Computed values

[transition-state theory on HSE06-D3(BJ)//r²SCAN+rVV10 with a CCSD(T) cluster correction] SiO2(0001) (α-quartz, 9.7 geminal SiOH/nm²), etch step (*O)2Si(OH)2 + H2O(g) + H2O(g) → (*O)Si(OH)3 + *OH + H2O(g) (H2O breaking the Si-O back bond, with a second H2O as the proton's relay), 1.44 nm² slab model (remark: r2SCAN+rVV10 missed its lab check on barriers): log10 of the forward rate constant (s⁻¹) at 25 °C, starting from the adsorbed reactant = -24.1, log10 of the forward rate constant (s⁻¹) at 250 °C, starting from the adsorbed reactant = -8.8, log10 of the forward rate constant (s⁻¹) at 600 °C, starting from the adsorbed reactant = -0.6
[transition-state theory on rev-vdW-DF2//r²SCAN+rVV10] Si(001)-(2×1):H with one Sb atom immediately below the reaction site, which is itself not part of the H coverage, reaction SiH2Cl2(g) → SiH2Cl* + Cl* (dissociative adsorption) at the two atoms of one dimer (bare Si and bare Si), lateral cell area of 2.36 nm² (remark: r2SCAN+rVV10 missed its lab check on barriers): base-10 logarithm of the rate constant (s⁻¹) at 800 °C, with the adsorbed state as the initial state = 10.2, base-10 logarithm of the rate constant (s⁻¹) at 1000 °C, with the adsorbed state as the initial state = 10.4
[transition-state theory on ωB97M-V//r²SCAN+rVV10] otherwise H-covered Si0.75Ge0.25(001)-2×1, strained to the lattice of Si (−1.0%), reaction Cl* + H* → HCl(g) (recombinative desorption) at the two atoms of one dimer (Ge-Cl and Ge-H), 2.36 nm² cell (remark: r2SCAN+rVV10 missed its lab check on barriers; one random arrangement of the alloy; the products lie above the transition state): log10 of the rate constant in s⁻¹ at 400 °C = -1.7, log10 of the rate constant in s⁻¹ at 600 °C = 1.8, log10 of the rate constant in s⁻¹ at 800 °C = 3.9, log10 of the rate constant in s⁻¹ at 1000 °C = 5.4
[transition-state theory on rev-vdW-DF2//r²SCAN+rVV10] hydroxylated m-HfO2(-111) with 2.3 terminal and 2.3 bridging OH groups per nm², reaction O-H* + TaCl5 → O-TaCl4* + HCl (first ligand exchange), lateral cell area of 1.31 nm² (remark: r2SCAN+rVV10 missed its lab check on barriers; other bonds change too; the products lie above the transition state; the saddle may be that of another motion): base-10 logarithm of the rate constant (s⁻¹) at 100 °C, with the adsorbed state as the initial state = -0.5, base-10 logarithm of the rate constant (s⁻¹) at 200 °C, with the adsorbed state as the initial state = 2.4, base-10 logarithm of the rate constant (s⁻¹) at 300 °C, with the adsorbed state as the initial state = 4.3, base-10 logarithm of the rate constant (s⁻¹) at 400 °C, with the adsorbed state as the initial state = 5.7
[transition-state theory on rev-vdW-DF2//r²SCAN+rVV10] Mo(110) with 8.0 F per nm² on its terrace, etch step *MoF3 + *F → MoF4(g) (the Mo is an adatom, and takes F from the terrace), 1.12 nm² cell (remark: not checked against measurements; the products lie above the transition state): log10 of the rate constant for crossing the barrier (in s⁻¹) at 25 °C = 6.8, log10 of the rate constant for crossing the barrier (in s⁻¹) at 250 °C = 9.3, log10 of the rate constant for crossing the barrier (in s⁻¹) at 600 °C = 10.7
[transition-state theory on r²SCAN+rVV10] hydroxylated α-Al2O3(0001), with 15.3 bridging OH per nm², reaction O-H* + SiH2(NEt2)2 → O-SiH2(NEt2)* + HNEt2 (first ligand exchange), 1.37 nm² cell (remark: this method missed its lab check on barriers): base-10 logarithm of the rate constant (s⁻¹) at 100 °C, with the adsorbed state as the initial state = 5.1, base-10 logarithm of the rate constant (s⁻¹) at 200 °C, with the adsorbed state as the initial state = 6.5, base-10 logarithm of the rate constant (s⁻¹) at 300 °C, with the adsorbed state as the initial state = 7.4, base-10 logarithm of the rate constant (s⁻¹) at 400 °C, with the adsorbed state as the initial state = 8.1
[transition-state theory on HSE06-D3(BJ)//r²SCAN+rVV10] clean Si(001) 2×1, reaction AsH2C(CH3)3(g) → AsHC(CH3)3* + H* (dissociative adsorption) at the two atoms of one dimer (bare Ge and bare Ge), lateral cell area of 2.36 nm² (remark: r2SCAN+rVV10 missed its lab check on barriers): base-10 logarithm of the rate constant (s⁻¹) at 400 °C, with the adsorbed state as the initial state = 6.5, base-10 logarithm of the rate constant (s⁻¹) at 600 °C, with the adsorbed state as the initial state = 7.9, base-10 logarithm of the rate constant (s⁻¹) at 800 °C, with the adsorbed state as the initial state = 8.8, base-10 logarithm of the rate constant (s⁻¹) at 1000 °C, with the adsorbed state as the initial state = 9.5
[transition-state theory on rev-vdW-DF2//r²SCAN+rVV10] Si(111) with one H bonded to every outermost Si atom, etch step (*Si)SiBr3 → *SiBr + SiBr2(g) (SiBr2 leaving), A = 1.15 nm² per surface cell (remark: r2SCAN+rVV10 missed its lab check on barriers): log10 of the rate constant for crossing the barrier (in s⁻¹) at 25 °C = -11.7, log10 of the rate constant for crossing the barrier (in s⁻¹) at 250 °C = -1.1, log10 of the rate constant for crossing the barrier (in s⁻¹) at 600 °C = 4.6
[transition-state theory on r²SCAN+rVV10] Cl-covered Al(111) (0.9 Cl atoms per nm² on the terrace), etch step *AlCl2 + *Cl → AlCl3(g) (the Al is an adatom, and takes Cl from the terrace), A = 1.10 nm² per surface cell (remark: not checked against measurements; the products lie above the transition state): log10 of the rate constant for crossing the barrier (in s⁻¹) at 25 °C = 10.7, log10 of the rate constant for crossing the barrier (in s⁻¹) at 250 °C = 11.5, log10 of the rate constant for crossing the barrier (in s⁻¹) at 600 °C = 11.9
[transition-state theory on HSE06-D3(BJ)//r²SCAN+rVV10] GaN(10-10) passivated with a single OH on every outermost Ga and a single H on every outermost N, etch step *Ga + *OH + HBr(g) → *Ga-Br + H2O(g) (HBr turning OH into H2O), 0.99 nm² slab model (remark: not checked against measurements; a higher saddle may lie on the way; the saddle covers only a later part of the step): log₁₀ k at 25 °C (barrier crossing from the start of the path, k in s⁻¹) = 6.7, log₁₀ k at 250 °C (barrier crossing from the start of the path, k in s⁻¹) = 9.3, log₁₀ k at 600 °C (barrier crossing from the start of the path, k in s⁻¹) = 10.7
[transition-state theory on HSE06-D3(BJ)//r²SCAN+rVV10] β-Si3N4(0001) surface with 6.0 NH2/nm² and 6.0 NH/nm², reaction N-HfCl3* + N2H4 → N-HfCl2(NHNH2)* + HCl (co-reactant's ligand exchange; following N-H* + HfCl4 → N-HfCl3* + HCl; the grafted Hf is bonded to one N and three NH2 of the surface), lateral cell area of 1.50 nm² (remark: r2SCAN+rVV10 missed its lab check on barriers; a higher saddle may lie on the way; the products lie above the transition state): base-10 logarithm of the rate constant (s⁻¹) at 300 °C, with an intermediate as the initial state = 3.3, base-10 logarithm of the rate constant (s⁻¹) at 400 °C, with an intermediate as the initial state = 4.7
[transition-state theory on RPBE//r²SCAN+rVV10] unpassivated clean AlAs(110) surface, reaction Te (adatom) + As (top layer) → Te (top layer) + As (adatom) (an adatom's exchange into the top layer), lateral cell area of 1.36 nm² (remark: not checked against measurements; a spin crossing wasn't calculated; its electronic state is in doubt): log10 of the rate constant in s⁻¹ at 400 °C = 4.2, log10 of the rate constant in s⁻¹ at 550 °C = 5.8, log10 of the rate constant in s⁻¹ at 700 °C = 6.9
[transition-state theory on HSE06-D3(BJ)//r²SCAN+rVV10] adsorbate-free, TiO2-terminated (001) slab of tetragonal SrTiO3, etch step *OH + *OH → *O + H2O(g) (H2O forming from OH and a neighbouring OH; once the site has reacted with 2 HF), A = 1.21 nm² per surface cell (remark: not checked against measurements; the initial surface may have a lower form; the products lie above the transition state): log10 of the rate constant for crossing the barrier (in s⁻¹) at 25 °C = -1.5, log10 of the rate constant for crossing the barrier (in s⁻¹) at 250 °C = 4.6, log10 of the rate constant for crossing the barrier (in s⁻¹) at 600 °C = 7.9
[transition-state theory on RPBE//r²SCAN+rVV10] otherwise clean AlN(10-10) surface, reaction C2H5* + H* → C2H6(g) (recombinative desorption) at two bonded surface atoms (Al-C2H5 and N-H), lateral cell area of 1.23 nm² (remark: r2SCAN+rVV10 missed its lab check on barriers): log10 of the rate constant in s⁻¹ at 1100 °C = 7.2, log10 of the rate constant in s⁻¹ at 1350 °C = 8.2, log10 of the rate constant in s⁻¹ at 1600 °C = 8.9
[transition-state theory on r²SCAN+rVV10] clean (-111) facet of m-ZrO2, ligand transfer O* + SOCl2 → O-SOCl* + Cl*, which hands Cl to a top Zr atom (originally bonded to 6 O), A = 1.33 nm² per surface cell (remark: not checked against measurements; the ligand ends on another atom): base-10 logarithm of the forward rate constant in s⁻¹ at 150 °C, with the adsorbed state as the initial state = 11.8, base-10 logarithm of the forward rate constant in s⁻¹ at 250 °C, with the adsorbed state as the initial state = 11.9, base-10 logarithm of the forward rate constant in s⁻¹ at 350 °C, with the adsorbed state as the initial state = 12.0
[transition-state theory on rev-vdW-DF2//r²SCAN+rVV10] hydroxylated wurtzite ZnO(0001) with 5.6 bridging OH/nm², reaction O-H* + InMe3 → O-InMe2* + CH4 (first ligand exchange), lateral cell area of 1.08 nm² (remark: r2SCAN+rVV10 missed its lab check on barriers; the polar slab has an unscreened field): base-10 logarithm of the rate constant (s⁻¹) at 100 °C, with the adsorbed state as the initial state = 5.0, base-10 logarithm of the rate constant (s⁻¹) at 200 °C, with the adsorbed state as the initial state = 6.7, base-10 logarithm of the rate constant (s⁻¹) at 300 °C, with the adsorbed state as the initial state = 7.7, base-10 logarithm of the rate constant (s⁻¹) at 400 °C, with the adsorbed state as the initial state = 8.5
[transition-state theory on rev-vdW-DF2//r²SCAN+rVV10] RuAl(110) bearing 4.0 Cl per nm² on the terrace, etch step *AlCl2 + *Cl → AlCl3(g) (the Al is an adatom, and takes Cl from the terrace), A = 1.00 nm² per surface cell (remark: not checked against measurements; its electronic state is in doubt; r2SCAN+rVV10's magnetism here may be an artefact; the products lie above the transition state): log10 of the rate constant for crossing the barrier (in s⁻¹) at 25 °C = 8.2, log10 of the rate constant for crossing the barrier (in s⁻¹) at 250 °C = 10.1, log10 of the rate constant for crossing the barrier (in s⁻¹) at 600 °C = 11.1
[transition-state theory on rev-vdW-DF2//r²SCAN+rVV10] hydroxyl-terminated β-Ga2O3(010), 5.8 terminal OH and 5.8 bridging OH per nm², reaction O-GaEt2* + H2O → O-GaEt(OH)* + C2H6 (co-reactant's ligand exchange; following O-H* + GaEt3 → O-GaEt2* + C2H6; the grafted Ga is bonded to one O and one OH of the surface), lateral cell area of 1.37 nm² (remark: r2SCAN+rVV10 missed its lab check on barriers; a higher saddle may lie on the way; a lower path may exist; the barrier may be largely the molecule's release from another site): base-10 logarithm of the rate constant (s⁻¹) at 300 °C, with the adsorbed state as the initial state = 2.0, base-10 logarithm of the rate constant (s⁻¹) at 400 °C, with the adsorbed state as the initial state = 3.6
[transition-state theory on r²SCAN+rVV10] a-InGaZnO4 with 6.9 OH/nm², reaction O-Sn(iPr)(NMe2)2* + H2O → O-Sn(iPr)(NMe2)(OH)* + HNMe2 (co-reactant's ligand exchange; following O-H* + Sn(iPr)(NMe2)3 → O-Sn(iPr)(NMe2)2* + HNMe2; the grafted Sn is bonded to two O of the surface), lateral cell area of 1.16 nm² (remark: this method missed its lab check on barriers; one patch of a glass that a learned potential made): base-10 logarithm of the rate constant (s⁻¹) at 300 °C, with the adsorbed state as the initial state = 7.7, base-10 logarithm of the rate constant (s⁻¹) at 400 °C, with the adsorbed state as the initial state = 8.5
[transition-state theory on RPBE//r²SCAN+rVV10] MgCl2(10-14) surface, ligand transfer Cl* + Sn(acac)2 → acac* + SnCl(acac), which hands acac to a top Mg atom (originally bonded to 5 Cl), A = 1.56 nm² per surface cell (remark: r2SCAN+rVV10 missed its lab check on barriers; a lower path may exist; the products lie above the transition state): base-10 logarithm of the forward rate constant in s⁻¹ at 150 °C, with the adsorbed state as the initial state = 2.6, base-10 logarithm of the forward rate constant in s⁻¹ at 250 °C, with the adsorbed state as the initial state = 4.4, base-10 logarithm of the forward rate constant in s⁻¹ at 350 °C, with the adsorbed state as the initial state = 5.7
[transition-state theory on RPBE//r²SCAN+rVV10] F-covered W(110) (3.5 F atoms per nm² on the terrace), etch step *WF4 + *F → WF5(g) (the W is an adatom, and takes F from the terrace), A = 1.13 nm² per surface cell (remark: not checked against measurements; the products lie above the transition state; the reference surface isn't in its lowest form; the surface rearranged as it relaxed): log10 of the rate constant for crossing the barrier (in s⁻¹) at 25 °C = -2.6, log10 of the rate constant for crossing the barrier (in s⁻¹) at 250 °C = 3.5, log10 of the rate constant for crossing the barrier (in s⁻¹) at 600 °C = 6.8
[transition-state theory on RPBE//r²SCAN+rVV10] otherwise H-passivated Si(001)-2×1 surface, reaction Cl* + H* → HCl(g) (recombinative desorption) at the two atoms of one dimer (Si-Cl and C-H), lateral cell area of 2.36 nm² (remark: r2SCAN+rVV10 missed its lab check on barriers; a lower path may exist; the products lie above the transition state): log10 of the rate constant in s⁻¹ at 400 °C = -4.9, log10 of the rate constant in s⁻¹ at 600 °C = -0.5, log10 of the rate constant in s⁻¹ at 800 °C = 2.2, log10 of the rate constant in s⁻¹ at 1000 °C = 4.1
[transition-state theory on rev-vdW-DF2//r²SCAN+rVV10] otherwise clean Ge(001)-2×1 at ε∥ = +1.5%, reaction H* + H* → H2(g) (recombinative desorption) at the two atoms of one dimer (Ge-H and Ge-H), lateral cell area of 2.64 nm² (remark: r2SCAN+rVV10 missed its lab check on barriers): log10 of the rate constant in s⁻¹ at 300 °C = -0.3, log10 of the rate constant in s⁻¹ at 400 °C = 1.8, log10 of the rate constant in s⁻¹ at 500 °C = 3.4
[transition-state theory on r²SCAN+rVV10] HfF4(100) surface, ligand transfer F* + Si(CH3)4 → CH3* + SiF(CH3)3, which hands CH3 to a top Hf atom (originally bonded to 6 F), A = 1.52 nm² per surface cell (remark: this method missed its lab check on barriers): base-10 logarithm of the forward rate constant in s⁻¹ at 150 °C, with the adsorbed state as the initial state = -5.0, base-10 logarithm of the forward rate constant in s⁻¹ at 250 °C, with the adsorbed state as the initial state = -1.8, base-10 logarithm of the forward rate constant in s⁻¹ at 350 °C, with the adsorbed state as the initial state = 0.4
[transition-state theory on RPBE//r²SCAN+rVV10] F-covered Nb(110) (0.8 F atoms per nm² on the terrace), etch step *NbO + *F → NbOF(g) (the Nb is an adatom, and takes F from the terrace), A = 1.23 nm² per surface cell (remark: not checked against measurements; its electronic state is in doubt; the products lie above the transition state): log10 of the rate constant for crossing the barrier (in s⁻¹) at 25 °C = 0.6, log10 of the rate constant for crossing the barrier (in s⁻¹) at 250 °C = 5.9, log10 of the rate constant for crossing the barrier (in s⁻¹) at 600 °C = 8.7
[transition-state theory on HSE06-D3(BJ)//r²SCAN+rVV10] clean Si(001) 2×1, reaction In (second layer) + Si (top layer) → In (top layer) + Si (second layer) (direct exchange between the top two layers; the two bonded atoms swap places directly, with no adatom or vacancy to help), lateral cell area of 2.36 nm² (remark: not checked against measurements; the surface rearranged as it relaxed): log10 of the rate constant in s⁻¹ at 400 °C = 4.8, log10 of the rate constant in s⁻¹ at 600 °C = 6.8, log10 of the rate constant in s⁻¹ at 800 °C = 8.0, log10 of the rate constant in s⁻¹ at 1000 °C = 8.9
[transition-state theory on rev-vdW-DF2//r²SCAN+rVV10] fluorinated anatase TiO2(101), with 5.2 terminal F and 5.2 bridging F per nm², etch step *TiF2 + *O + HF(g) + HF(g) → *TiF2-F + *O-H + HF(g) (HF splitting its H-F bond over TiF2 and O, with a second HF as the proton's relay), 1.16 nm² slab model (remark: not checked against measurements): log10 of the forward rate constant (s⁻¹) at 25 °C, starting from the adsorbed reactant = -7.8, log10 of the forward rate constant (s⁻¹) at 250 °C, starting from the adsorbed reactant = 0.2, log10 of the forward rate constant (s⁻¹) at 600 °C, starting from the adsorbed reactant = 4.3
[transition-state theory on r²SCAN+rVV10] a-Ta2O5 with 4.7 OH/nm², reaction O-Hf(NEtMe)3* + H2O → O-Hf(NEtMe)2(OH)* + HNEtMe (co-reactant's ligand exchange; following O-H* + Hf(NEtMe)4 → O-Hf(NEtMe)3* + HNEtMe; the grafted Hf is bonded to one O and one OH of the surface), lateral cell area of 1.27 nm² (remark: this method missed its lab check on barriers; a barrierless path may exist; a higher saddle may lie on the way; one patch of a glass that a learned potential made): base-10 logarithm of the rate constant (s⁻¹) at 400 °C, with the adsorbed state as the initial state = 7.6